bare NiAl(110), Si atom (bonded to 2 N and 2 C) of intact adsorbed SiMe2(NMe2)2, coverage 1.08 per nm²; RPBE ΔSCF on r2SCAN+rVV10 geometries (remark: not checked against measurements; the hole is probably overscreened in this small cell); core-level Si 2p3/2 binding-energy shift (relative to Si bonded to 2 N and 2 C in gaseous SiMe2(NMe2)2, after adding the adsorbate-free surface's work function) 0.97 eV
Cl/Si(100)-(2×1) at one Cl per dimer atom, inhibitor layer of butanethiol (bound by BuSH + Cl* → C4H9S* + HCl), 1.18 nm² cell, 0.8 molecules per nm²; r2SCAN+rVV10 (remark: this layer may not form); fraction of the surface covered by the molecules' van der Waals spheres 0.25; diameter of the widest opening 8.2 Å; mean height of the molecules' top atoms above the surface 4.6 Å
GaMe3 adsorbed on α-cristobalite SiO2(101) with 4.9 F per nm², coverage 0.61 per nm², intact; r2SCAN+rVV10; deformation energy of the surface 0.01 eV; deformation energy of the adsorbate 0.01 eV; interaction energy of the deformed adsorbate and surface -0.48 eV; nonlocal dispersion term of the adsorption energy -0.26 eV
BH3* + I* → BH2* + HI* on Mo(111); rev-vdW-DF2 (remark: not checked against measurements); reaction energy (each species adsorbed separately) 2.19 eV
InGaZnO4 in the amorphous phase, O atom (bonded to 1 In and 2 Ga; 2.73 Å from the defect) at an O vacancy holding one H (charge -1; as H on metal; the missing O was bonded to 1 In, 2 Ga and 1 Zn; nearest metals Zn at 1.8 Å, Ga at 2.2 Å, Ga at 2.4 Å, In at 2.5 Å and Ga at 2.9 Å); LAK on r2SCAN geometries (remark: such values missed their lab check; a learned potential made the glass; it may ionize in a larger cell; metals trap two of the electrons, and in HSE06 such forms are almost never as stable as charge +1; includes a lasting rearrangement of the glass); quadrupole coupling C_Q of ¹⁷O 4.59 MHz
amorphous In-Ga-Zn oxide (In:Ga:Zn = 1:1:2), O atom (bonded to 1 In, 1 Ga and 2 Zn; 3.35 Å from the defect) at an O vacancy (charge 0; the missing O was bonded to 1 Ga and 3 Zn; nearest metals Ga at 1.4 Å, Zn at 1.7 Å, Zn at 2.0 Å, Zn at 2.2 Å and In at 2.9 Å); r2SCAN meta-GGA (remark: such values missed their lab check; a learned potential made the glass); quadrupole coupling C_Q of ¹⁷O 1.79 MHz; field-gradient asymmetry η 0.79
W [Im-3m], In migration by the vacancy mechanism, path: the lowest for long-range travel, on W's site, paired with a vacancy of W; r2SCAN meta-GGA; migration barrier 2.23 eV
Pt2Si (platinum silicide) [I4/mmm], (110) surface plane, outer planes as cut: Pt2/Si/Pt2/Si at depths of 0.0/1.4/2.8/4.2 Å, axes: 4.0 × 4.0 × 6.0 Å; RPBE//rev-vdW-DF2 (remark: not checked against measurements); work function 5.12 eV; vs measured: Pt2Si (I4/mmm): work function 5.6 eV (approximate mid-value of reported values)
Ga at the Σ5 symmetric tilt grain boundary on the (210) plane with [001] tilt axis in fcc Al, one solute atom per 0.89 nm²; RPBE (remark: only its sign in r2SCAN was checked against measurements); Rice-Wang change in the work of separation per solute atom (negative if embrittling) (solute at its most stable site on either fracture surface) -0.33 eV
β-Ga2O3 [C2/m], substitutional Ag on the Ga site, on the Ga site with 6 O neighbours at a mean 2.00 Å, net spin 2 μB at charge 0 and 1 μB at charge -1; HISS + one-dimensional multiphonon theory with HSE06 coupling (remark: the host also self-traps holes; other routes probably dominate; such values missed their lab check badly, and real capture can be far faster); direct multiphonon capture cross-section at 300 K (hole capture at charge -1) 4.1e-20 cm²
gas-phase negative ion formation via e⁻ + MgFCl → MgCl⁻ + F; B2GP-PLYP-D3(BJ)//ωB97X-D3(BJ) (remark: not checked against measurements); thermochemical threshold energy at 0 K 4.43 eV
a-Hf0.5Zr0.5O2-coated a-SiO2, Hf atom (bonded to 5 O at 1.98 to 2.14 Å; 0.9 Å into the amorphous Hf0.5Zr0.5O2 from the interface) in a stack; HSE06 hybrid DFT (remark: one small model of the interface); intrinsic-atomic-orbital (IAO) charge of Hf (ground state) 1.61 e
WO3 (tungsten oxide) [P21/c], substitutional Ca on the W site; DD-RSH-CAM (remark: this charge state isn't settled); distance from the Ca atom to its nearest neighbour, O (charge -2) 2.15 Å; displacement of the Ca atom from the lattice site (charge -2) 0.21 Å; distance from the Ca atom to its nearest neighbour, O (charge -4) 2.15 Å; displacement of the Ca atom from the lattice site (charge -4) 0.10 Å
dissociative electron capture by gaseous ZrClBr to give ZrCl + Br⁻; r2SCAN-D4//ωB97X-D3(BJ) (remark: not checked against measurements; a ground state's spin is unsure); thermochemical threshold energy at 0 K 1.33 eV
C2H4* → CH2CH* + H* on Rh(111) precovered with 4.0 CH/nm², 1.01 nm² cell; RPBE//rev-vdW-DF2; activation barrier from the adsorbed reactant 0.47 eV; reverse activation barrier from the separately adsorbed products 0.41 eV; energy of the transition state less that on the clean surface, both relative to the gas 0.12 eV
Y_Al at the 180° domain wall parallel to (21-30) in hexagonal wurtzite AlN, an IDB* with a kink every 2½ cells, whose step moves those kinks, charge 0, one defect per 82 Å² of wall; LDA on r2SCAN+rVV10 geometries (remark: not checked against measurements); binding energy to the wall (positive if they attract) 0.092 eV; size of its energy difference between the two domains 0.000 eV
amorphous TiO2 with 4.1 OH per nm², reaction [C6H5N]H* + Ru(EtCp)2 → [C6H5N]Ru(EtCp)* + EtCpH (Ru(EtCp)2 = bis(ethylcyclopentadienyl)ruthenium) at a full inhibitor layer of aniline (bound by aniline + OH* → C6H6N* + H2O; 2.7 per nm²), 1.46 nm² cell; rev-vdW-DF2//r2SCAN+rVV10 (remark: not checked against measurements; an unconfirmed saddle; one patch of a glass that a learned potential made); transition-state energy (relative to the separated reactants) 1.45 eV; activation barrier (from the adsorbed state) 2.47 eV
a-In-Ga-O (cation ratio In:Ga = 1:1), O atom (bonded to 1 In and 3 Ga; 3.61 Å from the defect) at interstitial H (charge -1; as a hydroxyl; nearest metals In at 2.4 Å, In at 2.5 Å, Ga at 2.8 Å, In at 2.9 Å and In at 3.0 Å); r2SCAN meta-GGA (remark: such values missed their lab check; a learned potential made the glass; it may ionize in a larger cell; metals trap two of the electrons, and in HSE06 such forms are almost never as stable as charge +1; includes a lasting rearrangement of the glass); quadrupole coupling C_Q of ¹⁷O -2.82 MHz; field-gradient asymmetry η 0.83
Ir(111)-(2×2)-O (θ = 1/4, fcc sites), C atom (bonded to H and 2 C, and to Ir of the surface) of intact adsorbed hexafluoroacetylacetone (enol), coverage 0.98 per nm²; r2SCAN on r2SCAN+rVV10 geometries (remark: a bond of the surface opens); Bader charge of C (ground state) -0.10 e; Bader charge of C (with the core hole, counting its charge) -1.00 e; adsorbate's gain of Bader electrons with the core hole (which overstates the charge transfer) 0.79
Si0.5Ge0.5(100)-2×1 capped with one Cl per dimer atom, etch step (*Ge)(*GeCl)(*Si)SiCl → the surface without it + SiCl2(g) (SiCl2 leaving, with its neighbour's Cl), 1.22 nm² cell; rev-vdW-DF2//r2SCAN+rVV10 (remark: r2SCAN+rVV10 missed its lab check on barriers; a lower path may exist; for the first to leave a perfect terrace; one random arrangement of the alloy; other bonds change too; the products lie above the transition state; the saddle covers only part of the step); overall barrier (largest rise from any state to a later one, desorption included) 3.44 eV
a single Ru adatom on Ta(110) with Pt in a quarter of its top layer; transition-state theory on RPBE with r2SCAN+rVV10's prefactor (remark: not checked against measurements; the added element's arrangement is assumed); rate per path of hopping in the easiest direction (25 °C) 3.4e-05 s⁻¹; rate per path of hopping in the easiest direction (100 °C) 0.083 s⁻¹; rate per path of hopping in the easiest direction (250 °C) 600 s⁻¹; rate per path of hopping in the easiest direction (400 °C) 82000 s⁻¹
gas-phase dissociative electron attachment e⁻ + SiH3CH2SiH2Me → SiH3CHSiH2CH3⁻ + H, parent molecule: 1,3-disilabutane; B2GP-PLYP-D3(BJ)//ωB97X-D3(BJ) (remark: not checked against measurements); thermochemical threshold energy at 0 K 2.41 eV
CCCHCO on the Si-terminated (111) surface of CoSi2; rev-vdW-DF2; shortest bond from adsorbate C to surface Si 1.86 Å; shortest bond from adsorbate C to surface Co 1.93 Å; shortest bond from adsorbate O to surface Si 1.79 Å; longest C-C bond length within the adsorbate 1.43 Å; C-H bond length within the adsorbate 1.09 Å; C-O bond length within the adsorbate 1.34 Å
gas-phase reaction TeMe(SH) → TeMe + SH; CCSD(T)//PBE0-D3(BJ) (remark: not checked against measurements; spin-orbit coupling is treated only roughly); bond dissociation enthalpy at 298 K 214.5 kJ/mol
NH2/OH/NH-terminated amorphous Si2N2O (1.7, 3.4 and 3.4 groups/nm², respectively), reaction O-H* + SiH4 → O-SiH3* + H2, 1.18 nm² cell, gas at 10 Pa; transition-state theory on HSE06-D3(BJ)//r2SCAN+rVV10 (remark: r2SCAN+rVV10 missed its lab check on sticking probabilities; its edge-sharing tetrahedra may be unusually reactive; one patch of a glass that a learned potential made; the slab has a lower form); Arrhenius activation energy of the reaction from the adsorbed state (250 °C) 1.26 eV; log10 of the rate constant of the reaction from the adsorbed state in s⁻¹ (250 °C) -0.6; log10 of the reverse rate constant in s⁻¹ (250 °C) -7.0; log10 of the reaction probability per collision (250 °C) -12.7
the Os adatom on Al-terminated CsCl-type OsAl(100), ideal cut, lowest-energy termination; r2SCAN meta-GGA (remark: this method missed its lab check on pure metals' adatoms; uses lower magnetic states in which it wasn't relaxed); migration barrier 1.84 eV; activation energy of diffusion, formation plus migration (stoichiometric crystal at 300 °C) 4.04 eV
CH4 adsorbed on Si-terminated C49-TiSi2(021) (axes a < c < b); optB88-vdW//rev-vdW-DF2 (remark: the same calculation in rev-vdW-DF2 missed its lab check on binding energies); harmonic free energy of adsorption at 10 Pa (200 °C) 0.64 eV; harmonic free energy of adsorption at 10 Pa (300 °C) 0.80 eV; harmonic free energy of adsorption at 10 Pa (400 °C) 0.94 eV
Ge4Se3S [P-1], La on Ge's site, an ordered alloy, on the 2i site with 1 S + 2 Se neighbours at a mean 2.53 Å; HSE06 hybrid DFT; distance from the La atom to its nearest neighbour, S (charge +1) 2.93 Å; displacement of the La atom from the lattice site (charge +1) 0.65 Å
gas-phase bond fission of PFBr2 yielding PFBr + Br; r2SCAN-D4//ωB97X-D3(BJ) (remark: not checked against measurements); bond dissociation energy at 0 K 2.80 eV
Ru(cyclo[C(CHCH3)CHCHCHCH]) adsorbed on Ru(0001); rev-vdW-DF2; net Bader charge on the adsorbate -0.54 e; work function change on adsorption (one adsorbate per 1.02 nm²) -1.05 eV; highest harmonic wavenumber of the adsorbate 3077 cm-1
gaseous (dimethylamino)silane (SiH3(NMe2)), Si atom (bonded to 3 H and N), isolated molecule; PBEsol ΔSCF on r2SCAN+rVV10 geometries; core-level Si 2p3/2 binding energy (from the vacuum level, calibrated to one measured line) 106.68 eV; core-level Si 2p3/2 binding-energy shift (relative to Si bonded to 4 H in gaseous SiH4) -0.42 eV
monoclinic ZrO2 [P21/c], Cl-F pair (Cl(O)–F(i)), charge 0, on the O site with 3 Zr at 2.05 to 2.16 Å, atom: Cl with 4 Zr at 2.48 to 2.90 Å, 1 F at 2.54 Å and 9 O at 2.55 to 3.02 Å, part of the defect; r2SCAN ΔSCF (remark: such values missed their lab check, which had only other elements); core-level Cl 2p binding-energy shift (relative to Cl on O's site at charge +1) -0.51 eV; initial-state part of the Cl 2p shift (relative to Cl on O's site at charge +1) -0.45 eV; final-state (screening) part of the Cl 2p shift (relative to Cl on O's site at charge +1) -0.06 eV